First-principles data

Calculations on IrRh8RuV2 (C2/m) with WC (remark: doubtful: it includes the strain energy of another functional's geometry) yield a mixing enthalpy with respect to Cmmm VIrRh4 and Cmmm VRuRh4 of -0.999 meV per atom.